Simulation summary

1. ZrPt<sub>3</sub>Se<sub>5</sub>Te<sub>3</sub> (space group P3m1), neutral V<sub>Se</sub> center (site 3 of 5), 36-atom host supercell, chemical potentials taken from the elemental phases: optB88-vdW (remark: doubtful: it includes the strain energy of another functional's geometry) defect formation energy 1.87 eV
2. PbSn<sub>2</sub>SSe<sub>2</sub> (space group I4/mmm), neutral V<sub>Se</sub> center, 30-atom host supercell, chemical potentials taken from the elemental phases: PET-OMat-S (machine-learned potential) defect formation energy 1.93 eV
3. HfGe<sub>3</sub>Si<sub>2</sub>N<sub>8</sub> (space group R3m), neutral V<sub>N</sub> center (next to 2 Ge, 1 Hf and 1 Si), 28-atom host supercell, chemical potentials taken from the elemental phases: LDA (remark: doubtful: it includes the strain energy of another functional's geometry) defect formation energy 3.14 eV
4. YRuZn<sub>2</sub> (space group I4/mmm), neutral Y<sub>Zn</sub> center, 32-atom host supercell, chemical potentials taken from the elemental phases: HSE06 (remark: doubtful: it includes the strain energy of another functional's geometry) defect formation energy 1.46 eV
5. CoAl<sub>11</sub> (space group P-3m1), neutral B<sub>i</sub> center, Co-rich environment, 48 atoms per supercell: MS0 (remark: doubtful: it includes the strain energy of another functional's geometry) defect formation energy 0.80 eV
6. Ta<sub>2</sub>V<sub>3</sub>Co (space group R-3m), neutral Co<sub>V</sub> center, 24-atom host supercell, chemical potentials taken from the elemental phases: PET-OMat-S (machine-learned potential) defect formation energy -0.15 eV
7. MgCo (space group Fd-3m), neutral N<sub>i</sub> center, Mg-rich environment, 24 atoms per supercell: r2SCAN defect formation energy -0.86 eV
8. Sn<sub>3</sub>Si<sub>4</sub>C<sub>3</sub> (space group P1), neutral O<sub>i</sub> center, 30-atom host supercell, chemical potentials taken from the elemental phases: PBEsol defect formation energy -2.82 eV
9. Hf<sub>3</sub>TaN<sub>4</sub> (space group Pmm2), neutral V<sub>Ta</sub> center, 32-atom host supercell, chemical potentials taken from the elemental phases: r2SCAN+D3(BJ) defect formation energy 2.23 eV
10. La<sub>3</sub>Pt<sub>2</sub>Si<sub>4</sub> (space group C2/m), neutral V<sub>Pt</sub> center, 27-atom host supercell, chemical potentials taken from the elemental phases: WC (remark: doubtful: it includes the strain energy of another functional's geometry) defect formation energy 3.04 eV
11. Sn<sub>7</sub>Ge<sub>2</sub>Si<sub>7</sub> (space group P2), neutral Sn<sub>Ge</sub> center, 32-atom host supercell, chemical potentials taken from the elemental phases: LDA defect formation energy 0.05 eV
12. Lu2GeSiO7 (space group Cm), neutral O vacancy (site 3 of 5), 33-atom cell, from the pure elements: r2SCAN+rVV10 (remark: doubtful: it includes the strain energy of another functional's geometry) defect formation energy 4.66 eV
13. Ca<sub>2</sub>Rh<sub>3</sub>Ni (space group R-3m), neutral H<sub>i</sub> center, 24-atom host supercell, chemical potentials taken from the elemental phases: r2SCAN+rVV10+SOC (remark: doubtful: it includes the strain energy of another functional's geometry) defect formation energy -0.33 eV
14. InAlPAs (space group Cm), neutral In<sub>Al</sub> center (next to 1 As and 3 P), 36-atom host supercell, chemical potentials taken from the elemental phases: WC (remark: doubtful: it includes the strain energy of another functional's geometry) defect formation energy 0.60 eV
15. Y8C4Bi (space group C2/m), neutral C vacancy (site 1 of 2), 26-atom cell, from the pure elements: MACE-MPA-0 (machine-learned potential) defect formation energy 1.11 eV
16. ZnN<sub>6</sub> (space group C2), neutral V<sub>N</sub> center (site 6 of 8), Zn-rich environment, 42 atoms per supercell: r2SCAN defect formation energy 0.60 eV
17. MgZr3N (space group Pmmm), neutral B interstitial, 30-atom cell, from the pure elements: PBEsol defect formation energy -0.53 eV
18. HfTi<sub>4</sub>NbN<sub>6</sub> (space group P4mm), neutral Ti<sub>Nb</sub> center, 48-atom host supercell, chemical potentials taken from the elemental phases: r2SCAN (remark: doubtful) defect formation energy -1.69 eV
19. HgIn<sub>2</sub>S<sub>4</sub> (space group Fd-3m), neutral V<sub>S</sub> center, 28-atom host supercell, chemical potentials taken from the elemental phases: PBEsol defect formation energy 1.57 eV
20. MgLa<sub>2</sub>Si<sub>2</sub> (space group P4/mbm), neutral V<sub>La</sub> center, 30-atom host supercell, chemical potentials taken from the elemental phases: AM05 (remark: doubtful: it includes the strain energy of another functional's geometry) defect formation energy 4.32 eV
21. Y<sub>2</sub>Pt<sub>4</sub>CuGe<sub>3</sub> (space group P-4m2), neutral V<sub>Pt</sub> center (site 2 of 3), 30-atom host supercell, chemical potentials taken from the elemental phases: LDA (remark: doubtful: it includes the strain energy of another functional's geometry) defect formation energy 1.25 eV
22. SrYPb<sub>6</sub> (space group Fm-3m), neutral Sr<sub>Pb</sub> center, 32-atom host supercell, chemical potentials taken from the elemental phases: r2SCAN defect formation energy -0.34 eV
23. GeSi<sub>6</sub>C (space group Pmm2), neutral V<sub>C</sub> center, 32-atom host supercell, chemical potentials taken from the elemental phases: rev-vdW-DF2 (remark: doubtful: it includes the strain energy of another functional's geometry) defect formation energy 0.47 eV
24. LiSr<sub>3</sub>TaO<sub>6</sub> (space group R-3c), neutral V<sub>Sr</sub> center, 44-atom host supercell, chemical potentials taken from the elemental phases: MACE-MPA-0 (machine-learned potential) defect formation energy 4.85 eV